Calculated properties

[rev-vdW-DF2] CoH(PF3)4 adsorbed on Si-terminated CoSi2(111) precovered with 2.7 N(CH3)2 per nm², 1.49 nm² cell: longest Co-P bond length in the adsorbate = 2.08 angstrom, longest F-P bond length in the adsorbate = 1.59 angstrom, r(Co–H) within the adsorbate = 1.52 angstrom